trigonal ordered Ga0.5In0.5As0.375P0.125Sb0.5 [P3m1] was studied in B3LYP (remark: doubtful: it includes the strain energy of another functional's geometry), where its mixing enthalpy with respect to P3m1 GaInAsSb and P3m1 GaInPSb equals 1.803 meV atom⁻¹.